compound & symmetry & functional & states at Fermi level with spin-orbit coupling [per eV per atom] \\
\hline
Sc$_2$Co$_2$Sn & Immm & r2SCAN & 0.49 \\
EuBi$_3$O$_4$Cl$_3$ & I4mm & r2SCAN+rVV10 & 0.48 \\
Na$_2$CuSnBr$_6$ & R3 & r2SCAN+rVV10 & 0.22 \\
Pt$_2$BiTe & P$\bar{3}$m1 & r2SCAN+rVV10 & 0.51 \\